{"formula": "wurtzite magnesium selenide", "xc": "PBEsol on HSE06 bands + spin-orbit coupling", "spherically averaged electron mobility μn (300 K) [cm2/V·s]": 295.5, "electron mobility perpendicular to the c axis at 300 K [cm2/V·s]": 305.4, "mobility of electrons parallel to the c axis at T = 300 K [cm2/V·s]": 275.9, "electron mobility μe in the loading direction at T = 300 K [cm2/V·s]": 305.4, "average electron mobility perpendicular to the stress at 300 K [cm2/V·s]": 290.6, "hole mobility at 300 K averaged over x, y and z [cm2/V·s]": 17.72}